Ta₅Pt (space group Cmmm)
functional: DFT-r2SCAN
electronic density of states near the Fermi level (within about 0.2 eV): 0.746 states/eV per atom
direction-averaged Drude plasma frequency: 5.111 eV
bulk resistivity × MFP, directional mean: 9.787 10⁻¹⁶ Ω m²

GdCo₂IrPt₂ (space group Imma)
functional: DFT-HSE06
remark: doubtful: the cell isn't fully relaxed
magnetic moment: 2.0 μB per atom

Nb₂Ru (space group P3̄m1)
functional: DFT-HSE06
volume: 16 Å³ per atom

CdAuSn (space group F4̄3m), keeping the AgAuSn lattice
functional: SevenNet-0 (machine-learned potential)
remark: without LO-TO splitting
top zone-centre optical mode: 107 cm-1